DFT results

Ti2Ta5Ga3C4 (P6_3/mmc) by r2SCAN => total magnetic moment per atom 0.00 μ_B/atom
NaLaS2 (P4/mmm) by HSE06 => total magnetic moment per atom 0.00 μ_B/atom